Calculated properties

monoclinic Al18Ni3TiTa2 (space group C2)
functional: r²SCAN
mass per unit volume: 4.986 g/cm3
mean nearest-neighbor separation: 2.649 Å
lattice parameter a: 8.858 Å
b lattice parameter: 11.77 Å
lattice parameter c: 7.566 Å
cell angle beta (conventional cell): 115.2 degrees

Cs2CaZn2Se2S2 (space group C2/m)
functional: HSE
mass per unit volume: 4.245 g/cm3
mean nearest-neighbor separation: 2.736 Å
lattice parameter a: 15.72 Å
b lattice parameter: 4.151 Å
lattice parameter c: 8.345 Å
cell angle beta (conventional cell): 108.9 degrees

Pb3GeSn8S8Te2Se2 (space group Cm)
functional: r²SCAN
mass per unit volume: 5.542 g/cm3
mean nearest-neighbor separation: 2.691 Å
lattice parameter a: 6.242 Å
b lattice parameter: 18.09 Å
lattice parameter c: 12.27 Å
cell angle beta (conventional cell): 90.67 degrees

HfZrTiSe6 (space group P312)
functional: HSE06+D3
mass per unit volume: 5.942 g/cm3
mean nearest-neighbor separation: 2.588 Å
lattice parameter a: 6.382 Å
lattice parameter c: 6.271 Å
mean nearest-neighbour (NN) distance of hafnium for a coordination number of 6: 2.649 Å
mean nearest-neighbour (NN) distance of zirconium for a coordination number of 6: 2.670 Å